DFT results

Q: What does r2SCAN give for Ca2YPd9 [P4/mmm, no. 123]?
A: The nearest-neighbour spacing d(Pd–Pd) is 2.88 Å, the shortest Y–Pd distance is 2.88 Å and the shortest Ca–Pd distance is 2.89 Å.

Q: What does r2SCAN+rVV10 give for C9H13N3O [P-1]?
A: The shortest H–N distance is 1.01 Å, the shortest C–H distance is 1.08 Å, the shortest C–O distance is 1.25 Å, the shortest C–N distance is 1.33 Å and the nearest-neighbour spacing d(C–C) is 1.38 Å.

Task: estimate the r2SCAN result for Hf2MnCo3 [R-3m, no. 166].
Answer: shortest Mn–Co distance 2.45 Å and shortest Hf–Co distance 2.86 Å

Q: What does r2SCAN+rVV10 give for AuSnAsTe3 [P21/m, no. 11]?
A: The shortest As–Te distance is 2.65 Å, the shortest Au–Te distance is 2.71 Å and the shortest Sn–Te distance is 3.09 Å.

Q: What does r2SCAN give for Ba2Ir4Si5 [Cmcm, no. 63]?
A: The shortest Ir–Si distance is 2.32 Å and the shortest Ba–Si distance is 3.32 Å.

Task: estimate the r2SCAN+rVV10 result for C5H7N3O3 [P21/c, no. 14].
Answer: shortest C–H distance 1.08 Å, shortest O–N distance 1.23 Å, shortest C–N distance 1.31 Å and shortest C–O distance 1.32 Å

Task: estimate the r2SCAN result for MnRh4CuIn2 [P4/mmm].
Answer: shortest Rh–Cu distance 2.68 Å, shortest Rh–In distance 2.68 Å and shortest Mn–Rh distance 2.69 Å

Q: What does r2SCAN give for ZrNiIr [P63/mmc, no. 194]?
A: The shortest Zr–Ni distance is 2.51 Å and the nearest-neighbour spacing d(Ir–Ir) is 2.73 Å.

Q: What does r2SCAN give for Na2Ti2As2O [I4/mmm]?
A: The shortest Ti–O distance is 2.03 Å, the shortest Ti–As distance is 2.71 Å and the shortest Na–O distance is 2.76 Å.

Task: estimate the r2SCAN result for V3B3C [Cmcm, no. 63].
Answer: nearest-neighbour spacing d(B–B) 1.71 Å, shortest V–C distance 1.94 Å and shortest V–B distance 2.18 Å

Task: estimate the r2SCAN result for FeCo4Pt [P6/mmm].
Answer: nearest-neighbour spacing d(Co–Co) 2.34 Å and shortest Fe–Pt distance 2.52 Å

Q: What does r2SCAN give for La3Rh6Ge5 [Pmmn, no. 59]?
A: The shortest Rh–Ge distance is 2.42 Å, the shortest La–Ge distance is 3.02 Å and the shortest La–Rh distance is 3.08 Å.

Q: What does r2SCAN+rVV10 give for Cs3Ce2BiTe6 [C2/m, no. 12]?
A: The shortest Bi–Te distance is 3.17 Å, the shortest Ce–Te distance is 3.21 Å and the shortest Cs–Te distance is 3.79 Å.

Task: estimate the r2SCAN+rVV10 result for PdV2Te4 [I41/amd, no. 141].
Answer: shortest Pd–Te distance 2.62 Å and shortest V–Te distance 2.75 Å

Q: What does r2SCAN give for Ti4GaSn [P-6m2, no. 187]?
A: The shortest Ti–Ga distance is 2.67 Å, the shortest Ti–Sn distance is 2.67 Å and the nearest-neighbour spacing d(Ti–Ti) is 2.77 Å.

Task: estimate the r2SCAN result for ScZrCu2 [Pm, no. 6].
Answer: shortest Zr–Cu distance 2.63 Å and shortest Sc–Cu distance 2.66 Å

Q: What does r2SCAN+rVV10 give for La3YBi5 [P63/mcm]?
A: The shortest Y–Bi distance is 3.14 Å, the nearest-neighbour spacing d(Bi–Bi) is 3.34 Å and the shortest La–Bi distance is 3.36 Å.

Task: estimate the r2SCAN+rVV10 result for C8H16N2O8S2 [P-1, no. 2].
Answer: shortest H–N distance 1.03 Å, shortest H–O distance 1.06 Å, shortest C–H distance 1.09 Å, shortest C–O distance 1.22 Å and shortest H–S distance 1.35 Å

Q: What does r2SCAN give for Au2InSn3 [Ibam, no. 72]?
A: The shortest Au–In distance is 2.69 Å and the shortest Au–Sn distance is 2.83 Å.

Task: estimate the r2SCAN result for CaAu4ZnGa2 [R-3m, no. 166].
Answer: shortest Au–Ga distance 2.58 Å, shortest Au–Zn distance 2.65 Å and shortest Ca–Au distance 3.14 Å

Q: What does r2SCAN give for Co4B3 [C2/c]?
A: The nearest-neighbour spacing d(B–B) is 1.85 Å and the shortest Co–B distance is 1.98 Å.

Task: estimate the r2SCAN+rVV10 result for SrCa5Sb4 [C2/m].
Answer: shortest Ca–Sb distance 3.03 Å and shortest Sr–Sb distance 3.32 Å

Q: What does r2SCAN give for La3Cu4Au2 [C2/m, no. 12]?
A: The nearest-neighbour spacing d(Cu–Cu) is 2.42 Å, the shortest Cu–Au distance is 2.61 Å and the shortest La–Cu distance is 3.12 Å.

Q: What does r2SCAN give for Hf3FeZn2 [Cmmm, no. 65]?
A: The shortest Hf–Fe distance is 2.74 Å and the shortest Hf–Zn distance is 2.79 Å.

Task: estimate the r2SCAN result for Ca2BiRhO6 [P21/c, no. 14].
Answer: shortest Rh–O distance 2.04 Å, shortest Bi–O distance 2.13 Å and shortest Ca–O distance 2.32 Å

Task: estimate the r2SCAN result for Ca2Ag3Al5 [Ibam, no. 72].
Answer: shortest Ag–Al distance 2.56 Å and shortest Ca–Ag distance 3.25 Å

Q: What does r2SCAN+rVV10 give for Na3Tl3SnI8 [R-3m, no. 166]?
A: The shortest Na–I distance is 3.20 Å, the shortest Sn–I distance is 3.21 Å and the shortest Tl–I distance is 3.47 Å.

Task: estimate the r2SCAN result for Mg6Ag3Ga [P21/m].
Answer: shortest Mg–Ag distance 2.78 Å, shortest Mg–Ga distance 2.81 Å and nearest-neighbour spacing d(Mg–Mg) 2.93 Å

Task: estimate the r2SCAN result for Rb4CaCd3F12 [Im-3m, no. 229].
Answer: shortest Cd–F distance 2.21 Å, shortest Ca–F distance 2.22 Å and shortest Rb–F distance 3.13 Å

Task: estimate the r2SCAN+rVV10 result for K2YGaCl6 [R3, no. 146].
Answer: shortest Y–Cl distance 2.63 Å, shortest Ga–Cl distance 2.89 Å and shortest K–Cl distance 3.08 Å

Q: What does r2SCAN+rVV10 give for NaPuCl6 [P-31m, no. 162]?
A: The shortest Pu–Cl distance is 2.52 Å and the shortest Na–Cl distance is 2.82 Å.

Q: What does r2SCAN give for Hf2GaSi [P21/m]?
A: The shortest Ga–Si distance is 2.48 Å and the shortest Hf–Si distance is 2.71 Å.